When In4S3 in Pnnm is calculated with r2SCAN's bands fitted to HSE06's (with spin-orbit coupling), the band gap used in the calculation (HSE06 with spin-orbit coupling) is 1.03 eV.
We ran r2SCAN on RbLaTa2O7 in P4/mmm and found that its bulk modulus K is 87 GPa.
We ran r2SCAN on Gd<sub>2</sub>HfO<sub>5</sub> in Cmcm, No. 63 and found that its density ρ is 7.43 g/cc, its energy above the convex hull of competing phases is 55 meV per atom and its cohesive energy (E<sub>coh</sub>) is 7.31 eV atom⁻¹.
We ran HSE06 on BaPbAl4O8 in Pm and found that its E<sub>f</sub> is -2.86 eV atom⁻¹.
We ran r2SCAN on BaGeS<sub>3</sub> in P2<sub>1</sub>/c, No. 14 and found that its modulus of elasticity in shear is 15 GPa and its tensile modulus is 39 GPa.
We ran r2SCAN on Hf<sub>2</sub>Ni<sub>2</sub>Si<sub>3</sub> (20-1) in C2/m, No. 12 (spin-paired calculation) and found that its WF is 4.44 eV.
We ran HSE06 on SrSn<sub>3</sub>O<sub>4</sub> in P-62c, No. 190 and found that its calculated E<sub>g</sub> is 2.35 eV.
When SrLa<sub>2</sub>Te<sub>4</sub> in I-42d, No. 122 (temperature: 300, mass of: Sr, mass: 138.9) is calculated with Boltzmann equation in r2SCAN, with Sr's mass set to 138.9, the Tr(κ<sub>ph</sub>)/3 at room temperature from the phonon Boltzmann equation at the r2SCAN level, with one atomic species assigned a different mass is 1.01 W/(m K), the maximum directional κ<sub>L</sub> at room temperature from the r2SCAN phonon Boltzmann transport equation with one element's mass modified is 1.01 W/(m K), the smallest principal component of the lattice thermal conductivity tensor at room temperature from the Boltzmann transport equation with r²SCAN and a modified mass for one element is 1.01 W/(m K), the lattice thermal conductivity anisotropy κ<sub>max</sub>/κ<sub>min</sub> at room temperature with one element's mass changed (BTE, r2SCAN) is 1.01, the direction-averaged κ<sub>L</sub> at room temperature without isotope scattering (r2SCAN phonon BTE, modified atomic mass for one element) is 1.02 W/(m K) and the mean relative phonon linewidth at room temperature (BTE, r2SCAN, one element's mass changed) is 1.96 %.